DFT results

| compound | case | theory | remark | Bader charge of Zr (ground state) [e] | Bader charge of Zr (with the core hole, counting its charge) [e] | range of the initial-state Zr 3d5/2 shifts over the like atoms (highest less lowest) [eV] |
|---|---|---|---|---|---|---|
| hydroxylated monoclinic ZrO2(-111), with 4.5 bridging OH per nm² | surface Zr atom (bonded to 6 O, and to F of the adsorbate; 1.5 Å below the adsorbate-free surface's top heavy atom; one of 2 alike) beside reacted ClF3 (split into ClF (on O) and 2 × F (on Zr)), coverage 0.75 per nm² | r2SCAN on r2SCAN+rVV10 geometries | other products may be lower | 2.69 | 2.76 | 0.13 |